[DFT-r2SCAN] GaLaNi₂P (#129): reflectance at 450 nm = 41 %, reflectance at 550 nm = 44 %, reflectance at 633 nm = 46 %, reflectance at 650 nm = 48 %
[DFT-r2SCAN] As₅Zn₆ (#167): reflectance at 450 nm = 48 %, reflectance at 550 nm = 43 %, reflectance at 633 nm = 38 %, reflectance at 650 nm = 37 %
[DFT-r2SCAN] BaAu2As2 (C2/m): reflectance at 450 nm = 41 %, reflectance at 550 nm = 39 %, reflectance at 633 nm = 36 %, reflectance at 650 nm = 36 %
[DFT-r2SCAN] AlSiZr₄ (#124): reflectance at 450 nm = 48 %, reflectance at 550 nm = 53 %, reflectance at 633 nm = 52 %, reflectance at 650 nm = 52 %